| Crystal | Symmetry | System | Theory | Remark | Result |
|---|---|---|---|---|---|
| Ir4Cu3 | R3, #146 | - | DFT-r2SCAN | - | density of states within about 0.2 eV of the Fermi level 0.927 states/eV per atom |
| Y2Ag3AuIn2 | P-4m2, #115 | - | DFT-HSE06 | - | volume 21.2 Å³ per atom |
| TeCl3 | Cm, #8 | at p = 4 GPa | HSE06+D3 | - | theoretical smallest direct gap 3.720 eV |
| NaSr2LaSe4 | P2/m, #10 | biaxially strained by -1% in the (001) plane | DFT-PBEsol | - | energy relative to the unstrained cell 1.346 meV/atom; mean in-plane stress, positive in tension -0.763 GPa |
| Pt5Se6Te4 | P3m1 | at 2 GPa | HSE06+D3(BJ) | - | density of states within about 0.4 eV of the Fermi level 0.240 states/eV per atom |
| ordered Ga0.5Al0.5N | C2/m, #12 | - | DFT-PBEsol | - | bulk modulus 189 GPa |
| KNaLiVS4 | I-4 | - | DFT-PBEsol | - | formation energy -1.09 eV per atom |
| NaBe4As3 | P4/mmm | - | DFT-PBEsol | doubtful: the gap is so narrow that the bands may be crossed or inverted | theoretical band gap 0.08 eV |
| YHBrI | P63mc | at 1 GPa | MACE-MPA-0+D3(BJ) (machine-learned potential) | without LO-TO splitting | highest zone-center phonon 1001 cm⁻¹ |
| GeSn2Se6 | C2/m, #12 | - | r2SCAN+D3(BJ) | - | formation energy -0.34 eV per atom |
| In8PAs3Sb4 | R3m, #160 | - | PET-MAD-S 1.6 (machine-learned potential) | - | shear modulus (Hill average) 22.94 GPa; Young's modulus (Hill average) 59.58 GPa; elastic constant C11 83.59 GPa; elastic constant C12 33.42 GPa; elastic constant C13 29.21 GPa; elastic constant C33 92.61 GPa |
| TiVSi | P4/nmm, #129 | - | MACE-MPA-0 (machine-learned potential) | without LO-TO splitting | highest zone-center phonon 375 cm⁻¹ |
| W2Ru2GeSi7 | P4mm, #99 | - | DFT-PBEsol | - | lowest optical phonon at the zone centre (negative if imaginary) 73.29 cm⁻¹ |
| ordered LaAl0.25Ga0.75 | Cm, #8 | under biaxial strain of +2% in the (001) plane, other dimensions fixed | DFT-PBEsol | - | density of states within about 0.2 eV of the Fermi level 1.067 states/eV per atom; energy relative to the unstrained cell 7.306 meV/atom; mean in-plane stress, positive in tension 2.033 GPa |
| DyRh2PtB | P4/mmm, #123 | - | PET-OMat-S (machine-learned potential) | - | volume 15.1 Å³ per atom |
| TaV3Si2C2 | P3m1 | - | DFT-HSE06 | - | volume 11.6 Å³ per atom |
| In2GeS | R-3m, #166 | - | DFT-PBEsol | without LO-TO splitting | highest zone-center phonon 164 cm⁻¹ |
| InAl2B2N5 | Imm2, #44 | ε_[001] = +1.5%, uniaxial | DSH | - | theoretical band gap 4.03 eV |
| BaAsF | Cmcm, #63 | - | DFT-r2SCAN | - | lattice constant a 4.513 Å; lattice constant b 14.75 Å; lattice constant c 4.331 Å; density 5.329 g/cm³; mean distance to the nearest neighbour 2.599 Å; shortest distance from F to its first shell of neighbours 2.653 Å |
| 2H-WTe2 | P63/mmc | +0.8% uniaxial strain along [0001] | r2SCAN+rVV10 | - | energy relative to the unstrained cell 0.211 meV/atom; uniaxial stress, positive in tension 0.326 GPa |
| NbZr3C2N2 | Cmmm, #65 | - | r2SCAN+SOC | - | density of states within about 0.2 eV of the Fermi level 0.311 states/eV per atom |
| Li2InAlSe4 | I-4, #82 | - | DFT-HSE06 | without LO-TO splitting | highest zone-center phonon 362 cm⁻¹ |
| CaLa2Zn | P4/mmm, #123 | biaxially strained by +1.6% in the (100) plane | PBEsol+D3(BJ) | - | volume 29.2 Å³ per atom |
| Sc2InAl2N5 | C2/m, #12 | - | HISS | - | volume 10.2 Å³ per atom |